Calculated properties

a vacancy of In beside an adatom of H in free-standing monolayer InSe was studied in DFT-HSE06 (remark: a lower bound, as the guest's own compounds aren't counted; not checked against measurements), where its E_f (q = 0, In-rich, μ_H from H2 gas) equals 2.08 eV and its E_f (q = 0, Se-rich, μ_H from H2 gas) equals 0.79 eV.
Within r²SCAN+rVV10, Te on S's site beside a vacancy of S in the same plane in free-standing monolayer 2H-MoS2 (remark: not checked against measurements) is found to have a formation energy in the 0 charge state from solid Te and α-S of 4.05 eV.
Nb on W's site beside P on Se's site in free-standing monolayer 2H-WSe2 was studied in r²SCAN+rVV10 (remark: depends on the cell's size; not checked against measurements), where its formation energy when neutral (from bcc Nb, black P, bcc W and solid Se) equals 0.59 eV.
Within r²SCAN+rVV10, Nb on Pt's site in free-standing monolayer 1T-PtS2 (remark: a lower bound, as the guest's own compounds aren't counted; not checked against measurements) is found to have a formation energy in charge state 0, Pt-rich conditions, with Nb in equilibrium with bcc Nb of -1.24 eV and a formation energy in charge state 0, S-rich conditions, with Nb in equilibrium with bcc Nb of -2.34 eV.
F on Sb's site in free-standing monolayer antimonene (buckled honeycomb) was studied in DFT-HSE06 (remark: depends on the cell's size; the same atoms are lower as another defect; not checked against measurements), where its formation energy of the neutral defect relative to gas-phase F2 and solid Sb equals -1.49 eV and its E_f(q = 0) with μ_Sb from the pristine monolayer and other chemical potentials from the elements equals -1.43 eV.